First-principles data

## ZnCdGaAl3O8 (R3m), +0.75% biaxial strain in the (0001) plane
DFT-PBEsol results
softest optical mode frequency at q = 0 (negative if unstable): 146.8 1/cm